Compound; Space group; Functional; Wavenumber of the lowest-lying optical phonon at the Brillouin zone centre (negative if imaginary) [cm-1]
rhombohedral Mg₄Cu₃O₇; R3̄m; SevenNet-l3i5 (machine-learned potential); -207.1